DFT results

c-Si, (Se_{Si} + Se_{Si}) complex, charge +1, spin 1/2, about D3d symmetry, nucleus: Se with 3 Si at 2.40 Å, part of the defect, 2.4 Å from the atom with the most spin, mean of 2 alike
functional: r²SCAN on HSE06 geometries
remark: probably depends on the cell's size; sensitive to the k-mesh
local spin population from Voronoi analysis: 0.013 electrons

m-HfO2, (F_{O} + S_{O}) complex, charge 0, spin 1/2, on the O site with 3 Hf at a mean 2.08 Å and the O site with 3 Hf at a mean 2.08 Å, about C1 symmetry, nucleus: Hf with 7 O at 2.04 to 2.27 Å, 5.61 Å from the atom with the most spin
functional: r²SCAN on HSE06 geometries
remark: this charge is never the stable one
local spin population from Voronoi analysis: 0.007 electrons

4H-SiC (space group P63mc), Pd on Si's site, 4H polytype, charge -2, spin 1, on the hexagonal site of Si, about C3v symmetry, nucleus: Si with 4 C at 1.81 to 1.91 Å, 3.1 Å from the atom with the most spin, mean of 3 alike
functional: r²SCAN on HSE06 geometries
remark: the ground state is unsure
local spin population from Voronoi analysis: 0.004 electrons